Calculated properties

r2SCAN gives orthorhombic BCoFe (space group Ima2) a mean Co–neighbor distance (15 nearest neighbors) of 2.475 Å.